Calculated properties

formula	symmetry	method	remark	result
ordered Ba0.25Ca0.75S	#65	PET-OMAD-S+D3(BJ) (machine-learned potential)	-	Hill shear modulus 35.85 GPa; VRH-averaged elastic modulus E 89.35 GPa; frequency of the highest optical mode at Γ in the computed cell 284.6 cm-1; ν_VRH 0.246; speed of sound (longitudinal, polycrystalline) 5.629 km/s; polycrystalline transverse sound velocity 3.267 km/s
CaRu2Zr2	#139	PET-OMat-S (machine-learned potential)	-	Hill shear modulus 28.76 GPa; VRH-averaged elastic modulus E 78.59 GPa; C11 120.2 GPa; C12 91.44 GPa; C13 73.13 GPa; C33 167.2 GPa
silver tellurate	#70	MACE-MPA-0 (machine-learned potential)	doubtful: it relaxed to a cell whose proportions differ from the given one's by over 8%	Hill shear modulus 10.58 GPa; VRH-averaged elastic modulus E 29.05 GPa; ν_VRH 0.373; speed of sound (longitudinal, polycrystalline) 3.019 km/s; polycrystalline transverse sound velocity 1.359 km/s; Debye temperature derived from elastic moduli 177.9 K
ZrSiC2	P63mc	PET-OMat-S (machine-learned potential)	-	Hill shear modulus 52.94 GPa; VRH-averaged elastic modulus E 142.4 GPa; C11 249.1 GPa; C12 97.74 GPa; C13 90.39 GPa; C33 325.9 GPa
Ba2CaPbS4	#10	DFT (PBEsol)	-	Hill shear modulus 28.58 GPa; VRH-averaged elastic modulus E 72.58 GPa; ν_VRH 0.270; speed of sound (longitudinal, polycrystalline) 4.319 km/s; polycrystalline transverse sound velocity 2.425 km/s
Na2O3Ti	#44	PET-MAD-S 1.6 (machine-learned potential)	-	Hill shear modulus 48.98 GPa; VRH-averaged elastic modulus E 118.2 GPa; ν_VRH 0.206; speed of sound (longitudinal, polycrystalline) 6.265 km/s; polycrystalline transverse sound velocity 3.812 km/s; Debye temperature derived from elastic moduli 553.1 K
GeYZr	#129	PET-OMat-S (machine-learned potential)	-	Hill shear modulus 37.09 GPa; VRH-averaged elastic modulus E 95.61 GPa; C11 101.8 GPa; C12 62.42 GPa; C13 54.56 GPa; C33 136.2 GPa
Cs2SSe4Ta2Te	#1	PET-MAD-S 1.6 (machine-learned potential)	-	Hill shear modulus 11.11 GPa; VRH-averaged elastic modulus E 26.77 GPa; ν_VRH 0.205; speed of sound (longitudinal, polycrystalline) 2.271 km/s; polycrystalline transverse sound velocity 1.384 km/s; Debye temperature derived from elastic moduli 144.0 K
AgAl3Co2	#123	PET-OMat-S (machine-learned potential)	-	Hill shear modulus 64.00 GPa; VRH-averaged elastic modulus E 164.8 GPa; C11 224.5 GPa; C12 84.52 GPa; C13 102.1 GPa; C33 152.7 GPa
Sr3In4O9	R32	DFT (PBEsol)	-	Hill shear modulus 40.13 GPa; VRH-averaged elastic modulus E 108.6 GPa; C11 202.7 GPa; C12 106.1 GPa; C13 66.36 GPa; C33 227.8 GPa
AuIn4Pd	#123	PET-OMat-S (machine-learned potential)	-	Hill shear modulus 25.05 GPa; VRH-averaged elastic modulus E 65.44 GPa; C11 88.58 GPa; C12 36.96 GPa; C13 42.51 GPa; C33 84.71 GPa
In2NNi6	#225	DFT (PBEsol)	-	Hill shear modulus 59.12 GPa; VRH-averaged elastic modulus E 160.0 GPa; C11 234.2 GPa; C12 155.7 GPa; C44 77.81 GPa; ν_VRH 0.353
BiLaO4	#15	DFT (PBEsol)	-	Hill shear modulus 52.85 GPa; VRH-averaged elastic modulus E 138.1 GPa; ν_VRH 0.307; speed of sound (longitudinal, polycrystalline) 4.939 km/s; polycrystalline transverse sound velocity 2.606 km/s
GaN5Y4	#12	PET-OMat-S (machine-learned potential)	-	Hill shear modulus 77.24 GPa; VRH-averaged elastic modulus E 198.3 GPa; ν_VRH 0.284; speed of sound (longitudinal, polycrystalline) 6.577 km/s; polycrystalline transverse sound velocity 3.613 km/s; Debye temperature derived from elastic moduli 498.7 K
CdSe4TeZn4	#160	SevenNet-l3i5 (machine-learned potential)	-	Hill shear modulus 17.76 GPa; VRH-averaged elastic modulus E 47.68 GPa; C11 74.63 GPa; C12 35.37 GPa; C13 34.89 GPa; C33 96.30 GPa
Mn2SiW	#225	PET-OMAD-S (machine-learned potential)	-	Hill shear modulus 117.2 GPa; VRH-averaged elastic modulus E 307.5 GPa; C11 418.6 GPa; C12 200.1 GPa; C44 122.7 GPa; ν_VRH 0.312
C2HfNbW	#160	SevenNet-0 (machine-learned potential)	-	Hill shear modulus 82.92 GPa; VRH-averaged elastic modulus E 226.9 GPa; C11 379.0 GPa; C12 196.3 GPa; C13 254.0 GPa; C33 459.5 GPa
Au2Cu9Pt	#164	MACE-MPA-0 (machine-learned potential)	-	Hill shear modulus 51.10 GPa; VRH-averaged elastic modulus E 137.0 GPa; C11 226.9 GPa; C12 108.1 GPa; C13 93.50 GPa; C33 242.5 GPa
As6In7N	#146	DFT (PBEsol)	-	Hill shear modulus 27.40 GPa; VRH-averaged elastic modulus E 71.69 GPa; C11 104.8 GPa; C12 43.87 GPa; C13 37.50 GPa; C33 113.1 GPa
ordered Ge0.75Si0.25O2	#65	PET-OMAD-S (machine-learned potential)	-	Hill shear modulus 140.3 GPa; VRH-averaged elastic modulus E 351.4 GPa; ν_VRH 0.253; speed of sound (longitudinal, polycrystalline) 8.589 km/s; polycrystalline transverse sound velocity 4.942 km/s; Debye temperature derived from elastic moduli 785.2 K
BiNaOTe	#129	DFT (PBEsol)	-	Hill shear modulus 22.64 GPa; VRH-averaged elastic modulus E 59.90 GPa; C11 92.64 GPa; C12 48.26 GPa; C13 36.33 GPa
PbPt2SiTi2	#160	PET-OMat-S (machine-learned potential)	-	Hill shear modulus 55.04 GPa; VRH-averaged elastic modulus E 145.7 GPa; C11 214.0 GPa; C12 102.5 GPa; C13 95.88 GPa; C33 223.8 GPa
strontium chromate	#141	DFT (PBEsol)	-	Hill shear modulus 21.16 GPa; VRH-averaged elastic modulus E 57.35 GPa; C11 122.9 GPa; C12 17.00 GPa; C13 38.74 GPa
Sr2Ca4GeO8	I4/mmm	SevenNet-0+D3(BJ) (machine-learned potential)	-	Hill shear modulus 58.06 GPa; VRH-averaged elastic modulus E 146.3 GPa; frequency of the highest optical mode at Γ in the computed cell 544.9 cm-1; enthalpy of mixing ΔH_mix from the Fm-3m end members Ca6GeO8 and Sr6GeO8 35.38 meV/atom; ν_VRH 0.260; speed of sound (longitudinal, polycrystalline) 6.712 km/s